A Zn atom (bonded to 4 O; 2.53 Å from the defect) at an O vacancy (charge +2; the missing O was bonded to 5 Zn; nearest metals Zn at 2.0 Å, Zn at 2.1 Å, Zn at 2.1 Å, Zn at 2.5 Å and Zn at 2.5 Å) in amorphous oxide of In and Zn in the atomic ratio 1:2 was studied in DFT (r2SCAN) (remark: such values missed their lab check; a learned potential made the glass; includes a lasting rearrangement of the glass; the sign means little, as η is near 1), where its ⁶⁷Zn quadrupolar coupling constant C_Q equals 30.1 MHz and its quadrupolar asymmetry parameter ηQ equals 0.96.
A surface O atom (bonded to Si, and to Ni of the adsorbate; level with the adsorbate-free surface's top heavy atom) beside the adsorbed product of the step O-H* + NiCp2 → O-Ni(C5H5)* + CpH on silanol-terminated SiO₂ (α-cristobalite, (101) face) with 4.9 single ≡Si–OH sites per nm² (at a coverage of 0.61/nm²) was studied in r2SCAN on r2SCAN+rVV10 geometries (remark: the product may have lower forms), where its ground-state Bader charge of O equals -1.44 e and its Q_Bader of O (final state, incl. core-hole charge) equals -0.84 e.
Within DFT (r2SCAN), an O atom (of a hydroxyl; neighbours Ga at 1.83 Å (which has 4 O), Ga at 1.94 Å (4 O); H at 1.006 Å; 1.01 Å from the defect) at interstitial H (charge +1; as a hydroxyl; nearest metals Ga at 2.3 Å, Ga at 2.4 Å, Ga at 2.4 Å, Ga at 2.5 Å and Ga at 2.9 Å) in a-Ga₂O₃ (remark: not checked against measurements; a learned potential made the glass; without the cell's charged background, about 0.2 eV higher per unit of positive charge; with the core hole its sign may differ) is found to have a ΔEB(O 1s, initial state) with respect to the pristine-film O average of 0.53 eV and an initial-state O 1s core-level binding energy shift relative to the same atom in the defect-free structure of 1.22 eV.
Within rev-vdW-DF2 with HSE06 band edges, a Feᵢ center in orthorhombic silicon carbodiimide nitride (space group Aea2) (each chemical potential set to the energy per atom of the pure element) (remark: a lower state may be missing; not checked against measurements) is found to have a defect formation enthalpy with the Fermi energy at midgap of 2.81 eV and a stable charge state q at midgap EF of 0.00 e.
An In atom (bonded to 5 O; 3.37 Å from the defect) at an O vacancy (charge +2; the missing O was bonded to 3 In and 1 Zn; nearest metals In at 2.5 Å, In at 2.6 Å, Zn at 2.7 Å, In at 2.9 Å and In at 3.4 Å) in amorphous oxide with a metal composition of In:Ga:Zn = 3:1:1 was studied in LAK on r2SCAN geometries (remark: such values missed their lab check, which had only other elements; a learned potential made the glass), where its ¹¹⁵In quadrupolar coupling constant C_Q equals -228 MHz.
the aqueous cleavage of the Ge-O bond of GeH(GeH3)2-OH (a cluster model of germanium) by acid hydrolysis with H3O⁺ (3 added explicit waters, c(etchant) = 1 mol/L, along the associative path) was studied in r2SCAN-D4/SMD//B3LYP-D4 (remark: this method missed its lab check), where its complexation free energy at 25 °C (reactant complex minus separated reactants) equals 16.6 kJ mol⁻¹, its Gibbs free energy of the intermediate (adduct) relative to the separated reactants at 25 °C equals 22.2 kJ mol⁻¹ and its Gibbs free energy of the product complex relative to the separated reactants at 25 °C equals 18.1 kJ mol⁻¹.
the reaction SiHCl3* → SiCl3* + H* on Si-terminated CoSi2(111) precovered with 2.7 Me-amd per nm² (1.49 nm² cell, Me-amd: N,N'-dimethylacetamidinate) was studied in harmonic transition-state theory on RPBE//rev-vdW-DF2 (remark: the layer has a lower arrangement that the search missed; the barrier may be too low, as DFT didn't follow the whole path; may be too fast, as any rise to the separated fragments isn't counted), where its log₁₀ of the reaction probability per gas-surface collision at 300 °C, without blocking by the layer equals -15.3.
Within PBEsol ΔSCF on r2SCAN+rVV10 geometries, a C atom (bonded to H and 2 C, and to Si of the surface; one of 3 alike) of intact adsorbed aniline on clean (010) face of orthorhombic NiSi (Pnma, shortest axis b) (at a coverage of 0.89/nm²) (remark: not checked against measurements; the thin slab distorts; the surface is metastable, as it has a lower form) is found to have a core-level C 1s binding-energy shift (relative to C bonded to H and 2 C in gaseous aniline, a mean over 3 such atoms, after adding the adsorbate-free surface's work function) of -0.43 eV.